Computed values

At the SevenNet-l3i5 (machine-learned potential) level, rocksalt zirconium nitride [#225] (+1.5% isotropic strain within the (110) plane) shows a strain energy of 6.939 meV/atom and an average in-plane stress (tensile positive) of 5.896 GPa. According to MACE-MPA-0 (machine-learned potential), tetragonal O6 Sn1 Sr2 Ti1 [#87] (ε_[100] = -1.6%, uniaxial) has a strain energy of 2.243 meV/atom and a uniaxial stress σ (positive in tension) of -3.497 GPa. At the PET-OMAD-S (machine-learned potential) level, rhombohedral ordered InP₀.₄As₀.₆ [#160] (-1.5% isotropic strain within the (11-20) plane) shows a strain energy of 4.248 meV/atom and an average in-plane stress (tensile positive) of -1.673 GPa. At the PET-OMat-S (machine-learned potential) level, CuZnSe2 [R3m] (-1% biaxial strain in the (0001) plane) shows a strain energy of 1.221 meV/atom and an average in-plane stress (tensile positive) of -0.873 GPa. At the r²SCAN level, tetragonal Ba2 O6 Pb1 Sn1 [#123] (ε_[110] = +1%, uniaxial) shows a strain energy of 0.897 meV/atom and a uniaxial stress σ (positive in tension) of 2.158 GPa. According to PBEsol, tetragonal Ba1 Hf1 O6 Sn1 Sr1 [#131] (-1.5% isotropic strain within the (001) plane) has a strain energy of 7.901 meV/atom and an average in-plane stress (tensile positive) of -6.013 GPa. According to MACE-MPA-0 (machine-learned potential), hexagonal Mo1 N3 Nb2 [#187] (ε_[1-100] = +3%, uniaxial) has a strain energy of 9.539 meV/atom and a uniaxial stress σ (positive in tension) of 9.287 GPa. According to PET-OMat-S (machine-learned potential), monoclinic Bi1 Ge2 S5 Sb1 [#8] (ε_[001] = -0.5%, uniaxial) has a strain energy of 1.628 meV/atom and a uniaxial stress σ (positive in tension) of 0.841 GPa. At the PET-OMat-S (machine-learned potential) level, monoclinic ordered Al₀.₅In₀.₅GaZnO₄ [#6] (ε_[100] = -1.5%, uniaxial) shows a strain energy of 1.363 meV/atom and a uniaxial stress σ (positive in tension) of -2.547 GPa. According to optB88-vdW, a 2D sheet of Br4 Cu1 Ga1 (biaxially strained in plane by +1%) has a strain energy of 1.234 meV/atom and an average in-plane stress (tensile positive) of 0.450 N/m. At the PBEsol level, a 2D sheet of Hf1 S1 Se1 (biaxially strained in plane by -1%) shows a strain energy of 2.454 meV/atom and an average in-plane stress (tensile positive) of -0.978 N/m. At the PET-OMat-S (machine-learned potential) level, rhombohedral C1 Hf1 P3 Ti3 [#160] (ε_[0001] = -4.5%, uniaxial) shows a strain energy of 15.72 meV/atom and a uniaxial stress σ (positive in tension) of -7.158 GPa.